[r2SCAN + T-matrix] beta-silicon nitride in P6_3/m, #176, La_{Si} defect, -1 charge state, La relaxes to an interstitial-like position next to the vacated site (remark: not checked against measurements; the defect's scattering is probably a little low; a charged defect's resonance can depend on the cell's size; this method makes the pure crystal's conductivity far too high): ν_res, lowest resonant scattering frequency of phonons, sharp or broad, from phase shifts = 2.3 THz
[HSE06+D3(BJ)//r2SCAN+rVV10] a 6-atom Sn cluster on monolayer MoTe2, unreacted with the surface (remark: the same calculation in r2SCAN+rVV10 missed its lab check; the program warned about an electronic state; the flat form isn't level): energy of the heaped or upright form relative to the flat-lying form = -0.71 eV